Computed values

Mn4FeGa (space group #12), without spin polarization
functional: r2SCAN meta-GGA
density ρ: 8.80 g/cm³
cohesive energy: 2.90 eV/atom
density of states at the Fermi level: 1.698 per eV per atom

Mn3FeAl4 (space group #123)
functional: r2SCAN meta-GGA
density ρ: 5.01 g/cm³
formation energy ΔE_cp relative to the most competing phases: 14 meV atom⁻¹
cohesive energy: 3.88 eV/atom
density of states at the Fermi level: 0.49 per eV per atom

MgHf3N4 (space group Pm-3m)
functional: r2SCAN meta-GGA
density ρ: 11.36 g/cm³
formation energy ΔE_cp relative to the most competing phases: -18 meV atom⁻¹
cohesive energy: 6.87 eV/atom
density of states at the Fermi level: 0.14 per eV per atom

La2Cu2Ag (space group #65)
functional: r2SCAN meta-GGA
density ρ: 7.32 g/cm³
formation energy ΔE_cp relative to the most competing phases: 3 meV atom⁻¹
cohesive energy: 3.92 eV/atom
density of states at the Fermi level: 0.66 per eV per atom

Ti3Nb2Ge3 (space group #193)
functional: r2SCAN meta-GGA
density ρ: 6.78 g/cm³
formation energy ΔE_cp relative to the most competing phases: 47 meV atom⁻¹
cohesive energy: 5.46 eV/atom
density of states at the Fermi level: 0.65 per eV per atom

KGaTe2 (space group #140)
functional: r2SCAN+rVV10
density ρ: 4.80 g/cm³
formation energy ΔE_cp relative to the most competing phases: -54 meV atom⁻¹
cohesive energy: 3.08 eV/atom

Mg3Rh5B2 (space group #127)
functional: r2SCAN meta-GGA
density ρ: 7.78 g/cm³
formation energy ΔE_cp relative to the most competing phases: -34 meV atom⁻¹
cohesive energy: 5.07 eV/atom
density of states at the Fermi level: 0.29 per eV per atom

Ni (space group Fm-3m), no spin
functional: r2SCAN meta-GGA
density ρ: 9.38 g/cm³
cohesive energy: 4.53 eV/atom
density of states at the Fermi level: 3.422 per eV per atom
observed: Ni (Fm-3m): density = 8890 kg/m³ (298 K, 99.6% pure), cohesive energy = 4.46 eV per atom (sublimation energy)

PrRh2Zn9 (space group #141)
functional: r2SCAN+rVV10
density ρ: 8.39 g/cm³
formation energy ΔE_cp relative to the most competing phases: 5 meV atom⁻¹
density of states at the Fermi level: 0.43 per eV per atom

Sc3Ni4Ge4 (space group #71)
functional: r2SCAN meta-GGA
density ρ: 6.67 g/cm³
formation energy ΔE_cp relative to the most competing phases: -22 meV atom⁻¹
cohesive energy: 4.96 eV/atom
density of states at the Fermi level: 0.46 per eV per atom

Cd2Zn2Te3Se (space group #5)
functional: r2SCAN meta-GGA
density ρ: 5.64 g/cm³
formation energy ΔE_cp relative to the most competing phases: 25 meV atom⁻¹
cohesive energy: 2.41 eV/atom

scandium oxide bromide (space group #59)
functional: optB86b-vdW
density ρ: 3.85 g/cm³
formation energy ΔE_cp relative to the most competing phases: -32 meV atom⁻¹